DFT results

With r2SCAN+rVV10, we obtain for VSrLiO4 (space group No. 82) a mean atomic volume of 13.5 Å³/atom.

With r²SCAN, we obtain for Fe2Sr8Sb2O7 (space group No. 166) (remark: the magnetic order is undecided) a highest magnetic moment on any atom of 2.68 μB, a net magnetization of 0.17 T, an absolute spin polarisation at the Fermi level of 15 % and an energy by which FM order is favored over the best competing order of 0.0 meV per magnetic atom.